First-principles data

r2SCAN predicts that RuAl (CsCl prototype), Σ5 (310)[001] symmetric tilt GB, Ta on Al site (segregation site: most compressed Al, boundary area per solute atom = 0.84 nm²) (remark: not checked against measurements) has a segregation energy relative to a substitutional site in bulk RuAl (negative = favorable segregation) of 1.20 eV.